[r2SCAN+rVV10 shifted to the HSE06 gap] C4H6Cl4N2Te (P-1): index of refraction at 589 nm for light polarized 35° from the c-axis = 1.85, RI at 589 nm (vibration direction 43° from a) = 1.86, real part of the refractive index at 589 nm with the electric field 41° off the b axis = 1.97
[r2SCAN+rVV10] Rb3CuTe2 (R-3c): me* = 0.34 m0
[r2SCAN+U] Na2AgNiO4 (P2/m): energy above the ground-state hull = 79 meV atom⁻¹, mass density = 5.07 g/cm3
[r2SCAN] Ta3NbRu2 (Cmmm): DOS at EF = 0.36 per eV per atom
[r2SCAN] La3RhC4 (C2/m): L* = 70, a* (CIELAB colour) = 7, yellowness (b*) = 8, chroma C* = 11
[r2SCAN] Mg3PdAu2Ga3 (P-62m): 11 component of the elastic stiffness tensor in Voigt notation = 159 GPa, 12 component of the elastic stiffness tensor in Voigt notation = 78.7 GPa, 13 component of the elastic stiffness tensor in Voigt notation = 74.5 GPa, 33 component of the elastic stiffness tensor in Voigt notation = 86.5 GPa, 44 component of the elastic stiffness tensor in Voigt notation = 43.1 GPa
[r2SCAN] Y2Pd4GaSi3 (P-4m2): number of electrons in occupied 4d states per Y atom = 2.0, occupied Y 4d band center relative to the Fermi level = -2.52 eV, number of electrons in occupied 4d states per Pd atom = 9.2, occupied Pd 4d band center relative to the Fermi level = -4.09 eV, number of electrons in occupied 4s states per Ga atom = 1.1, occupied Ga 4s band center relative to the Fermi level = -7.07 eV
[r2SCAN] ZrO2 (C2/m): density of states effective mass for electrons = 4.0 m0, effective density of states at the conduction band edge at 300 K = 2e+20 per cm³, gap to the next-higher conduction band = 0.24 eV, effective mass of holes = 6.2 m0, effective hole mass for density of states calculations = 10 m0, effective density of states for holes at T = 300 K = 8.1e+20 per cm³
[r2SCAN] PdTi2S4 (C2/m): DOS at EF = 0.23 per eV per atom
[r2SCAN] LaFeGe2 (P-1): net spin moment = 0.00 μB/atom
[r2SCAN] ZrSnGe (Cmcm): bandgap calculated with spin–orbit coupling (SOC) = 0.00 eV
[r2SCAN] RbK2NpF6 (P2_1/c): magnetic moment at the Np site = 3.42 μ_B